Calculated properties

optB88-vdW run on Pb4SnTe5 (I4/mmm) finished: hole effective mass (harmonic mean over directions) = 0.113 m_e